DFT results

amorphous Al2O3 with 7.2×10¹⁴ OH/cm², reaction C3H9OSi* + H* → C3H10OSi at a full inhibitor layer of (diethylamino)trimethylsilane (bound by SiMe3(NEt2) + H* → SiC3H9* + C4H11N; 2.7 per nm²), slab cell with a surface area of 1.11 nm² | r2SCAN+rVV10 (remark: one patch of a glass that a learned potential made; the slab has a lower form) | Bader charge of the reacting Al atom at the transition state 2.59 e | Bader charge of the reacting H atom at the transition state 0.64 e